Q: What does PET-OMat-S (machine-learned potential) give for Al1 Ga3 N2 Sb2 [Cmm2]?
A: The highest zone-centre vibration of the computed cell is 655.9 cm⁻¹.

Q: What does DD-r²SCANH give for Be2 Cd1 Te6 Zn3 [P3m1]?
A: The calculated smallest direct gap is 2.547 eV.

Q: What does RPA@r²SCAN give for Ag2 Ge1 Mo1 N4 [I-4]?
A: The formation energy is 0.25 eV/atom.

Q: What does rVV10 give for LaFBrI [R3m]?
A: The lowest optical phonon at the zone centre (negative if imaginary) is 73.75 cm⁻¹.

Q: What does HSEsol give for Fe1 Lu1 O6 Sr2 [Fm-3m] (remark: not the ground state)?
A: The bulk modulus is 170 GPa.

Q: What does PBEsol give for Mg2SnO4 [Pbam]?
A: The mean electronic relative permittivity is 3.652 and the long-wavelength refractive index (mean over directions) is 1.911.

Q: What does r2SCAN give for C1 Rh1 W2 [P63/mmc]?
A: The resistivity from phonons at 300 K (in the basal plane) is 25.70 μΩ cm, the resistivity from phonons at 300 K (along c) is 26.65 μΩ cm, the electron-phonon coupling constant λ is 0.729 and the electrons' mean free path at 300 K is 3.429 nm.

Task: estimate the PBEsol result for Cs2AgBiCl6 double perovskite.
Answer: lowest optical phonon at the zone centre (negative if imaginary) 10.82 cm⁻¹

Task: estimate the optB88-vdW result for Ag1 Bi2 Cu1 In2 [F222].
Answer: volume 24.4 Å³/atom

Task: estimate the AM05 result for Au2 Se3 Si1 [Cc].
Answer: calculated band gap 1.02 eV

Q: What does PBEsol give for Br4 Ca1 Sr1 [Cmmm]?
A: The formation energy is -2.21 eV/atom.

Q: What does PBEsol give for ScPtSn [P63mc]?
A: The formation energy is -0.99 eV/atom.

Q: What does r2SCAN give for CsInS2 [I-4m2] (remark: without LO-TO splitting)?
A: The highest zone-center phonon frequency is 287 cm-1.

Task: estimate the PBEsol result for Rh2 Ta1 [Cmmm] (+1.6% biaxial strain in the (001) plane, other dimensions held).
Answer: lowest optical phonon at the zone centre (negative if imaginary) 83.68 cm⁻¹

Task: estimate the MACE-MPA-0 (machine-learned potential) result for Pb4MgS5 [R-3m] (remark: without LO-TO splitting).
Answer: highest zone-center phonon frequency 277 cm-1

Q: What does PET-OMAD-S (machine-learned potential) give for Se4 Tl3 V1 [I-43m] (+4.5% biaxial strain in the (111) plane)?
A: The volume is 28.9 Å³/atom.

Q: What does r2SCAN give for Bi1 Co1 Te1 [Pmn21] (remark: without LO-TO splitting)?
A: The highest zone-center phonon frequency is 236 cm-1.

Task: estimate the PBEsol result for Co1 Sn1 [P63/mmc].
Answer: formation energy -0.05 eV/atom
In experiments on Co1 Sn1 (P6/mmm), the formation enthalpy is -7 kcal/mol (298 K).

Q: What does optPBE-vdW give for Al2 La1 Y1 [Amm2] (on the lattice of LaYGa2)?
A: The density of states within about 0.2 eV of the Fermi level is 0.948 states/eV per atom and the mean Fermi velocity is 2.227 10⁵ m/s.

Q: What does mBJ give for PdGa2F6 [Fm-3m]?
A: The mean electron effective mass is 2.60 m_e.

Task: estimate the TM result for Ga1 Hf1 Rh4 Zn2 [P4/mmm].
Answer: density of states within about 0.2 eV of the Fermi level 0.205 states/eV per atom

Q: What does PBEsol give for Co1 Cu4 Ta1 [F-43m]?
A: The lowest optical phonon at the zone centre (negative if imaginary) is 80.01 cm⁻¹.

Q: What does PBEsol give for NiAs-type VP (started as NiAs type) (remark: doubtful)?
A: The mean Fermi velocity is 2.525 10⁵ m/s, the Drude plasma energy (mean over directions) is 3.205 eV and the Drude plasma energy (along c) is 3.690 eV.

Q: What does PBEsol give for tetragonal YC2 (+1% uniaxial strain along [110])?
A: The density of states within about 0.2 eV of the Fermi level is 0.253 states/eV per atom, the mean Fermi velocity is 9.345 10⁵ m/s, the energy relative to the unstrained cell is 0.890 meV/atom and the uniaxial stress, positive in tension is 2.098 GPa.

Task: estimate the PBEsol result for Al3 N1 P2 [P63mc] (at 7.5 GPa).
Answer: volume 15.7 Å³/atom

Task: estimate the PBEsol result for Mg2 O4 Si1 [P-3m1].
Answer: lowest optical phonon at the zone centre (negative if imaginary) 145.3 cm⁻¹, mean electronic relative permittivity 2.896, long-wavelength refractive index (mean over directions) 1.702 and birefringence (extraordinary less ordinary index) 0.027
Measurements on Mg2 O4 Si1 (forsterite) find a refractive index of 1.67 (at 589 nm, single value for birefringent crystal). Measurements on Mg2 O4 Si1 (forsterite, Pnma) find a size of the birefringence of 0.035 (at 589 nm, gamma minus alpha).

Task: estimate the MACE-MPA-0 (machine-learned potential) result for Ag2 Cs2 Hf1 S1 Se3 [P1].
Answer: formation energy -1.02 eV/atom

Task: estimate the LDA result for Hf1 O4 Sr2 [Pbam].
Answer: calculated band gap 3.34 eV

Q: What does r2SCAN give for Al3 V2 [C2/m] (-2% uniaxial strain along [001])?
A: The lattice constant a is 9.061 Å, the lattice constant b is 3.426 Å, the lattice constant c is 6.297 Å, the density is 4.270 g/cm³, the mean distance to the nearest neighbour is 2.605 Å and the shortest distance from V to its first shell of neighbours is 2.549 Å.

Q: What does rVV10 give for Br1 Ga1 I2 [C2/m] (at 3 GPa)?
A: The lowest optical phonon at the zone centre (negative if imaginary) is 27.34 cm⁻¹.

Q: What does HSE06 give for W2Ru3Al [P4/mmm]?
A: The calculated band gap is 0.00 eV.

Q: What does HSEsol give for As4 Ga4 In1 P1 [R3m]?
A: The volume is 22.8 Å³/atom.